Au4GeSb3 (space group Pm-3m) was studied in rMS-RPBEl (remark: doubtful: it includes the strain energy of another functional's geometry), where its formation energy per atom equals -0.1 eV/atom.